First-principles data

| compound | method | spacing [Å] |
|---|---|---|
| Cu(001)–TiO2(110) (rutile type) interface | r2SCAN+rVV10 | 1.69 |
| CuAu(101)–matlockite-type LaOCl(001) interface | r2SCAN+rVV10 | 2.88 |
| Pd(001)–TiO2(110) (rutile type) interface | r2SCAN+rVV10 | 1.83 |
| Ta(110) on MgTiO3(0001) (ilmenite structure) | r2SCAN+rVV10 | 1.52 |
| Ag(001)–rhombohedral perovskite-type LaAlO3(10−14) interface | r2SCAN+rVV10 | 2.14 |
| Rh(001)–Sr-terminated orthorhombic perovskite-type SrZrO3(010) interface | r2SCAN+rVV10 | 2.26 |
| Ru(0001)–orthorhombic perovskite-type SrHfO3(001) interface | r2SCAN+rVV10 | 1.68 |
| Sb(0001)–fluorite-type CeO2(110) interface | r2SCAN+rVV10 | 3.10 |
| Au(111)–bixbyite-type Sc2O3(110) interface | r2SCAN+rVV10 | 2.24 |
| Pt(001)–HfO2(101) (tetragonal zirconia type) interface | r2SCAN+rVV10 | 1.67 |
| Mo(110)–β-YF3-type YF3(010) interface | r2SCAN+rVV10 | 2.24 |
| Fe(110)–scheelite-type BaWO4(001) interface | r2SCAN+rVV10 | 1.51 |
| Ir(111)–SiO2(001) (α-cristobalite type) interface | r2SCAN+rVV10 | 1.89 |
| Ni(111)–antifluorite-type Na2O(111) interface | r2SCAN+rVV10 | 2.76 |
| Au(111) on Sb2O3(100) (valentinite structure) | r2SCAN+rVV10 | 2.42 |
| Au(111)–ZrO2(101) (tetragonal zirconia type) interface | r2SCAN+rVV10 | 2.51 |